{"formula": "uncoated rutile-phase TiO2(110)", "case": "ordered monolayer of the sulfonic acid C18H38O3S (R-SO3H → RSO3* + H*, R = octadecyl, H* on a surface anion)", "xc": "r2SCAN+rVV10 on rev-vdW-DF2 geometries", "remark": "not checked against measurements; sensitive to the slab's thickness; a small difference, which magnifies errors", "reaction energy per additional molecule as coverage goes from 2.61 to 3.49 nm⁻² (negative if favourable) [eV]": -2.5}
{"formula": "pristine Ni(111)", "case": "ordered monolayer of the phosphonic acid C12H27O3P (R-PO(OH)2 → RPO3* + H2, R = dodecyl)", "xc": "optB88-vdW on rev-vdW-DF2 geometries", "remark": "not checked against measurements; a small difference, which magnifies errors", "reaction energy per additional molecule as coverage goes from 3.21 to 3.85 nm⁻² (negative if favourable) [eV]": -0.1, "reaction energy per additional molecule as coverage goes from 3.85 to 4.81 nm⁻² (negative if favourable) [eV]": -3.6}
{"formula": "uncoated rutile-phase SnO2(110)", "case": "ordered monolayer of the phosphonic acid C12H27O3P (R-PO(OH)2 → RPO3H* + H*, R = dodecyl, H* on a surface anion)", "xc": "BEEF-vdW on rev-vdW-DF2 geometries", "remark": "not checked against measurements; sensitive to the slab's thickness; a small difference, which magnifies errors; at one density or more, not every molecule is bonded to the surface; at one density or more, a proton has passed between the heads, so the equation gives their average form", "reaction energy per additional molecule as coverage goes from 3.11 to 4.66 nm⁻² (negative if favourable) [eV]": -1.1}
{"formula": "bare (-111)-oriented monoclinic ZrO2 surface", "case": "ordered monolayer of the phosphonic acid C11H23O3P (R-PO(OH)2 → RPO3H* + H*, R = undec-10-enyl, H* on a surface anion)", "xc": "optB88-vdW on rev-vdW-DF2 geometries", "remark": "not checked against measurements; a small difference, which magnifies errors; at one density or more, a proton has passed between the heads, so the equation gives their average form; at one density or more, protons moved, so the layer isn't quite the equation's product", "reaction energy per additional molecule as coverage goes from 2.25 to 4.51 nm⁻² (negative if favourable) [eV]": -2.7}
{"formula": "bare Al(111)", "case": "ordered monolayer of the phosphonic acid C12H24F3O3P (R-PO(OH)2 → RPO3H* + ½ H2, R = 12,12,12-trifluorododecyl)", "xc": "rev-vdW-DF2", "remark": "not checked against measurements; a thicker slab binds a little more weakly; a small difference, which magnifies errors", "reaction energy per additional molecule as coverage goes from 3.63 to 4.15 nm⁻² (negative if favourable) [eV]": -3.2, "reaction energy per additional molecule as coverage goes from 4.15 to 4.84 nm⁻² (negative if favourable) [eV]": -2.9}
{"formula": "bare Ga2O3(010) in its β phase", "case": "ordered monolayer of the thiol C10H5F17S (R-SH → RS* + H*, R = 1H,1H,2H,2H-perfluorodecyl, H* on a surface anion)", "xc": "optB88-vdW on rev-vdW-DF2 geometries", "remark": "not checked against measurements; the uncoated surface has a lower, rebuilt form; a small difference, which magnifies errors", "reaction energy per additional molecule as coverage goes from 1.46 to 2.91 nm⁻² (negative if favourable) [eV]": -3.1}
{"formula": "bare (10-10) surface of AlN", "case": "ordered monolayer of the sulfonic acid C12H26O3S (R-SO3H → RSO3* + H*, R = dodecyl, H* on a surface anion)", "xc": "rev-vdW-DF2", "remark": "not checked against measurements; a small difference, which magnifies errors", "reaction energy per additional molecule as coverage goes from 2.59 to 3.24 nm⁻² (negative if favourable) [eV]": -6.1, "reaction energy per additional molecule as coverage goes from 3.24 to 4.32 nm⁻² (negative if favourable) [eV]": -3.4}
{"formula": "bare tetragonal SrTiO3(001), SrO-ended", "case": "ordered monolayer of the carboxylic acid C9H18O2 (R-COOH → RCOO* + H*, R = octyl, H* on a surface anion)", "xc": "optB88-vdW on rev-vdW-DF2 geometries", "remark": "not checked against measurements; a small difference, which magnifies errors", "reaction energy per additional molecule as coverage goes from 3.30 to 4.95 nm⁻² (negative if favourable) [eV]": -2.5}
{"formula": "hexagonal La2O3, clean (0001) surface", "case": "ordered monolayer of the phosphonic acid C8H19O3P (R-PO(OH)2 → RPO3H* + H*, R = octyl, H* on a surface anion)", "xc": "optB88-vdW on rev-vdW-DF2 geometries", "remark": "not checked against measurements; a small difference, which magnifies errors; at one density or more, protons moved, so the layer isn't quite the equation's product; at one density or more, includes a rearrangement of the surface", "reaction energy per additional molecule as coverage goes from 2.99 to 3.74 nm⁻² (negative if favourable) [eV]": -4.4, "reaction energy per additional molecule as coverage goes from 3.74 to 4.99 nm⁻² (negative if favourable) [eV]": 0.1}
{"formula": "bare (110) surface of NiAl", "case": "ordered monolayer of the thiol C8H18S (R-SH → RS* + ½ H2, R = octyl)", "xc": "optB88-vdW on rev-vdW-DF2 geometries", "remark": "not checked against measurements; a small difference, which magnifies errors", "reaction energy per additional molecule as coverage goes from 3.46 to 4.33 nm⁻² (negative if favourable) [eV]": -1.9}
{"formula": "pristine Ta(110)", "case": "ordered monolayer of the amine C4H11N (R-NH2 → RNH2*, R = butyl)", "xc": "r2SCAN+rVV10 on rev-vdW-DF2 geometries", "remark": "not checked against measurements; a small difference, which magnifies errors", "reaction energy per additional molecule as coverage goes from 3.72 to 4.35 nm⁻² (negative if favourable) [eV]": -1.2, "reaction energy per additional molecule as coverage goes from 4.35 to 5.21 nm⁻² (negative if favourable) [eV]": -0.7}
{"formula": "pristine Re(0001)", "case": "ordered monolayer of the thiol C12H26S (R-SH → RS* + ½ H2, R = dodecyl)", "xc": "r2SCAN+rVV10 on rev-vdW-DF2 geometries", "remark": "not checked against measurements; a small difference, which magnifies errors", "reaction energy per additional molecule as coverage goes from 3.81 to 4.36 nm⁻² (negative if favourable) [eV]": -2.6, "reaction energy per additional molecule as coverage goes from 4.36 to 5.08 nm⁻² (negative if favourable) [eV]": -1.4}
{"formula": "pristine Cu(100)", "case": "ordered monolayer of the thiol C7H8S (R-SH → RS* + ½ H2, R = benzyl)", "xc": "rev-vdW-DF2", "remark": "not checked against measurements; without the metal adatoms that real thiolates bind; a small difference, which magnifies errors", "reaction energy per additional molecule as coverage goes from 3.94 to 4.51 nm⁻² (negative if favourable) [eV]": -1.4, "reaction energy per additional molecule as coverage goes from 4.51 to 5.26 nm⁻² (negative if favourable) [eV]": -0.9}
{"formula": "bare θ-TaN(0001), ending in Ta", "case": "ordered monolayer of the thiol C6H6S (R-SH → RS* + ½ H2, R = phenyl)", "xc": "optB88-vdW on rev-vdW-DF2 geometries", "remark": "not checked against measurements; the uncoated surface has a lower, rebuilt form; a small difference, which magnifies errors; at one density or more, a ring has leant over, and binds through its carbons", "reaction energy per additional molecule as coverage goes from 3.36 to 3.84 nm⁻² (negative if favourable) [eV]": -2.5, "reaction energy per additional molecule as coverage goes from 3.84 to 4.48 nm⁻² (negative if favourable) [eV]": -0.5}
{"formula": "bare GaN(10-10)", "case": "ordered monolayer of the alcohol C8H18O (R-OH → RO* + H*, R = octyl, H* on a surface anion)", "xc": "optB88-vdW on rev-vdW-DF2 geometries", "remark": "not checked against measurements; a small difference, which magnifies errors", "reaction energy per additional molecule as coverage goes from 2.43 to 3.04 nm⁻² (negative if favourable) [eV]": -3.7, "reaction energy per additional molecule as coverage goes from 3.04 to 4.06 nm⁻² (negative if favourable) [eV]": -3.4}
{"formula": "pristine Au(111)", "case": "ordered monolayer of the carboxylic acid C12H25NO2 (R-COOH → RCOO* + ½ H2, R = 11-aminoundecyl)", "xc": "optB88-vdW on rev-vdW-DF2 geometries", "remark": "not checked against measurements; without the herringbone reconstruction; a small difference, which magnifies errors", "reaction energy per additional molecule as coverage goes from 3.92 to 4.58 nm⁻² (negative if favourable) [eV]": -1.3, "reaction energy per additional molecule as coverage goes from 4.58 to 5.49 nm⁻² (negative if favourable) [eV]": -1.9}
{"formula": "pristine Pt(111)", "case": "ordered monolayer of the phosphonic acid C2H7O3P (R-PO(OH)2 → RPO3H* + ½ H2, R = ethyl)", "xc": "r2SCAN+rVV10 on rev-vdW-DF2 geometries", "remark": "not checked against measurements; a small difference, which magnifies errors; at one density or more, includes a rearrangement of the surface", "reaction energy per additional molecule as coverage goes from 4.28 to 5.00 nm⁻² (negative if favourable) [eV]": -1.2}
{"formula": "bare Ti(0001)", "case": "ordered monolayer of the phosphonic acid C18H39O3P (R-PO(OH)2 → RPO3H* + ½ H2, R = octadecyl)", "xc": "rev-vdW-DF2", "remark": "not checked against measurements; r2SCAN+rVV10's magnetism here may be an artefact; a small difference, which magnifies errors; at one density or more, a packing that reacted further is lower, so the layer may not last; at one density or more, without spin, though the layer may be magnetic; at one density or more, a packing with broken molecules is lower, so the layer may not last", "reaction energy per additional molecule as coverage goes from 3.37 to 3.85 nm⁻² (negative if favourable) [eV]": -3.3}
{"formula": "bare monoclinic HfO2(001)", "case": "ordered monolayer of the thiol C6H5F9S (R-SH → RS* + H*, R = 1H,1H,2H,2H-perfluorohexyl, H* on a surface anion)", "xc": "BEEF-vdW on rev-vdW-DF2 geometries", "remark": "not checked against measurements; the surface may rebuild to a lower form; a small difference, which magnifies errors; at one density or more, includes a rearrangement of the surface", "reaction energy per additional molecule as coverage goes from 1.90 to 2.53 nm⁻² (negative if favourable) [eV]": -1.4}
{"formula": "bare WC(0001), ending in W", "case": "ordered monolayer of the carboxylic acid C5H10O2 (R-COOH → RCOO* + ½ H2, R = butyl)", "xc": "BEEF-vdW on rev-vdW-DF2 geometries", "remark": "not checked against measurements; a small difference, which magnifies errors; at one density or more, a carboxylate has bent over, and binds through its carbon too", "reaction energy per additional molecule as coverage goes from 3.90 to 4.55 nm⁻² (negative if favourable) [eV]": -0.9, "reaction energy per additional molecule as coverage goes from 4.55 to 5.47 nm⁻² (negative if favourable) [eV]": -2.5}
{"formula": "bare (100) surface of TiC", "case": "ordered monolayer of the thiol C6H6S (R-SH → RS* + ½ H2, R = phenyl)", "xc": "rev-vdW-DF2", "remark": "not checked against measurements; a small difference, which magnifies errors", "reaction energy per additional molecule as coverage goes from 3.06 to 3.57 nm⁻² (negative if favourable) [eV]": -0.9, "reaction energy per additional molecule as coverage goes from 3.57 to 4.29 nm⁻² (negative if favourable) [eV]": -0.1}